DFT (r2SCAN) predicts that AgF5PdRb in No. 74 has an Ag local moment of 0.42 μ_B and a Pd local moment of 0.22 μ_B.